Simulation summary

We ran CCSD(T)-corrected RPA+rSE//r²SCAN+rVV10 on the β-Si3N4(0001) surface bearing 6.0 OH and 6.0 NH per nm², with adsorbed SiH4 (molecularly adsorbed at 0.67 per nm²) (remark: not checked against measurements; the surface is metastable, as it has a lower form) and found that its ΔE_ads (negative means binding) is -0.24 eV. We ran r²SCAN+rVV10 on the reaction Cu* + 2 Cl* + H2(g) → Cu vacancy + CuHCl(g) + HCl(g) at a top Cu atom (originally bonded to 4 Cl) on CuCl2(001) facet (lateral cell area of 1.67 nm²) (remark: this method missed its lab check on which materials etch; a lower magnetic state may exist) and found that its overall energy of reaction per atom etched is 4.83 eV. When an O atom (bonded to 2 In, 1 Ga and 1 Zn at 1.86 to 2.30 Å) in amorphous InGaZnO4 (cooled at 3 K/ps) (defect-free, quenched sample 7) is calculated with r²SCAN with semicore states (remark: such values missed their lab check; a learned potential made the glass), the ¹⁷O NMR quadrupolar coupling parameter C_Q is -2.14 MHz. When a Sn dopant on a Zn site in wurtzite zinc(II) oxide in #186 (charge +1, spin 1/2, about C3v symmetry, nucleus: Zn with 4 O at 1.94 to 2.04 Å, 3.32 Å from the atom with the most spin, mean of 6 alike) is calculated with PBEsol on HSE06 geometries (remark: probably depends on the cell's size), the quadrupole coupling constant of ⁶⁷Zn is 14.7 MHz and the N↑ − N↓ in the atom's Voronoi cell is 0.009 electrons. We ran rev-vdW-DF2 on the reaction CH3C(CH3)NCCHN* → CH3C(CH2)NCCHN* + H* on Co/Si-terminated CoSi(100) (remark: not checked against measurements) and found that its reaction energy at infinite separation of the adsorbed species is 0.11 eV. We ran PBE0-D3(BJ)//ωB97X-D3(BJ) on the silylation channel of the gas-phase PtCl2(CO)2 + SiH2Cl2 reaction leading to Pt(SiHCl2)Cl(CO)2 + HCl (remark: not checked against measurements; a lower saddle may exist) and found that its ΔHTS (298 K, singlet, step 2 of 2, vs. separated reactants) is 85.9 kJ/mol. When the aqueous cleavage of the Si-O bond of Si(OH)-O at a corner of the prism Si6O9, on the edge between its two triangles, whose other corners bear H (a cluster model of SiO2) by HF2⁻ (associative attack at 1 molar etchant, with 3 more water molecules included explicitly) is calculated with ωB97M-V/SMD//B3LYP-D4 (remark: this method missed its lab check), the reactant complex (RC) electronic energy relative to infinitely separated reactants is -49.2 kJ/mol, the electronic energy of the first transition state (Si-F bond formation) relative to the separated reactants is -31.8 kJ/mol, the first-intermediate (adduct) electronic energy relative to the free reactants is -49.3 kJ/mol, the electronic energy of the second transition state relative to the separated reactants (Si-F forms and H transfer) is -19.2 kJ/mol, the INT2 (adduct) electronic energy relative to infinitely separated reactants is -33.0 kJ/mol and the electronic energy of TS3 (Si–O bond cleavage and H transfer) relative to separated reactants is -32.0 kJ/mol. We ran HSE06-D3(BJ)//r²SCAN+rVV10 on the reaction [C2H5O]* + MoCl5 → Cl* + [C2H5O]MoCl4 at a full inhibitor layer of ethanol (bound by EtOH + OH* → C2H5O* + H2O; 5.6 per nm²), less one molecule per cell, on Cu2O(100) with 5.6 bridging OH per nm² (a model of copper's native oxide) (1.43 nm² cell) (remark: not checked against measurements; in the adsorbed product the ligand only bridges to the surface; its electronic state is in doubt; other bonds change too) and found that its E(adsorbed products) − E(separated reactants) is -1.44 eV. When the intermediate in the aqueous cleavage of the Si-O bond of Si(CH2Cl)(OH)2-OSiH3 (a cluster model of a low-k film or a silane's monolayer) by water (helped by H3PO4) (3 further explicit waters, etchant at 1 mol/L, associative path; at this point: adduct) is calculated with B3LYP-D4/C-PCM, the Si(central)–O(leaving) bond length is 1.766 Å. We ran r²SCAN on the B-P pair (interstitial B and P on Cu's site) in Cu in Fm-3m (108-site supercell, 1.86 Å apart, sharing no host neighbours, B beside 5 Cu) (remark: not checked against measurements; the lone B has another site of nearly the same energy) and found that its Eb (positive if bound) is 0.435 eV. We ran scalar-relativistic Hartree-Fock on a pair of neutral Ga and Au atoms in vacuum (lowest state found, referenced to the free atoms) (remark: not checked against measurements) and found that its interaction energy at a separation of 0.35 Å is 8481.4 eV, its interaction energy at a separation of 0.4 Å is 5801.9 eV, its interaction energy at a separation of 0.45 Å is 4098.4 eV, its interaction energy at a separation of 0.5 Å is 2942.9 eV, its interaction energy at a separation of 0.6 Å is 1542.3 eV and its interaction energy at a separation of 0.7 Å is 856.7 eV. When the gas-phase abstraction WH2Cp2 + Cl → WHCp2 + HCl is calculated with transition-state theory with Eckart tunneling on PBE0-D3(BJ)//ωB97X-D3(BJ) (remark: not checked against measurements; in ωB97M-V at 300 °C it's limited by collisions, so only an upper bound; overstated, as the saddle lies below the reactants; strong spin-orbit coupling is left out), the log10 of the high-pressure-limit rate constant (cm³ molecule⁻¹ s⁻¹) at 100 °C is -9.4, the log10 of the high-pressure-limit rate constant (cm³ molecule⁻¹ s⁻¹) at 200 °C is -9.4, the log10 of the high-pressure-limit rate constant (cm³ molecule⁻¹ s⁻¹) at 300 °C is -9.3 and the log10 of the high-pressure-limit rate constant (cm³ molecule⁻¹ s⁻¹) at 400 °C is -9.3. When a Sn dopant on a Si site in disilicon dinitride oxide in #36 (in the q = 0 charge state) is calculated with r²SCAN, the net atomic charge from Bader analysis for one N atom 3.6 Å from the center of the defect is -2.31 e, the net atomic charge from Bader analysis for one N atom 4.5 Å from the center of the defect is -2.30 e, the net atomic charge from Bader analysis for one Si atom 4.5 Å from the center of the defect is 3.12 e and the net atomic charge from Bader analysis for one N atom 5.0 Å from the center of the defect is -2.31 e. When carbon ingress at the Al/Co-terminated (110) face of CoAl (1.5 C/nm², most stable site at depth ≤ 2.15 Å → most stable site at 2.15–4.3 Å depth) is calculated with r²SCAN+rVV10 on rescaled rev-vdW-DF2 geometries (remark: not checked against measurements; the slab may have a lower magnetic state), the overall energy barrier without zero-point correction is 2.62 eV. We ran RPBE on bare tetragonal W2N(001), of the β-Mo2N type (remark: the surface is metastable, as it has a lower form) and found that its workfunction is 3.70 eV. We ran HSE06 on r²SCAN geometries on an O atom (bonded to 3 In and 1 Zn; 3.90 Å from the defect) at interstitial H (charge +1; as a hydroxyl; nearest metals In at 2.6 Å, In at 2.6 Å, In at 3.0 Å, Ga at 3.2 Å and In at 3.8 Å) in amorphous phase of In-Ga-Zn-O with 3:1:1 cation stoichiometry (remark: such values missed their lab check; a learned potential made the glass) and found that its ¹⁷O NMR quadrupolar coupling parameter C_Q is -2.11 MHz.